Within DFT-PBEsol, LaCu2In (space group Fm-3m) (-1.5% uniaxial strain along [111]) is found to have a softest optical mode frequency at q = 0 (negative if unstable) of 83.50 cm-1. ordered Mg0.5Hg0.5F2 (space group Cmmm, orthorhombic) (-0.8% biaxial strain in the (100) plane) was studied in DFT-PBE, where its softest optical mode frequency at q = 0 (negative if unstable) equals 35.64 cm-1 and its mean high-frequency relative permittivity equals 2.635.